Simulation summary

Calculations on HfZr2O5Te (P-3m1) with r2SCAN+rVV10 yield a volume of 13.9 Å³ per atom.